{"formula": "gaseous PH2(CF3)", "case": "name: (trifluoromethyl)phosphine", "xc": "G0W0@ωB97X-D3(BJ)//ωB97X-D3(BJ)", "EB of occupied level 1 (numbered from the HOMO, degenerate levels grouped) [eV]": 11.2, "EB of occupied level 2 (numbered from the HOMO, degenerate levels grouped) [eV]": 13.4, "EB of occupied level 3 (numbered from the HOMO, degenerate levels grouped) [eV]": 14.4, "EB of occupied level 4 (numbered from the HOMO, degenerate levels grouped) [eV]": 15.3, "EB of occupied level 5 (numbered from the HOMO, degenerate levels grouped) [eV]": 16.0, "EB of occupied level 6 (numbered from the HOMO, degenerate levels grouped) [eV]": 17.0}